Computed values

Calculations on tetragonal MnPb₄Se₂Te₃ [I4mm] (-1.2% equibiaxial strain in (001)) with HSE06 (remark: not the ground state) yield a magnetic moment per atom of 0.50 μB/atom.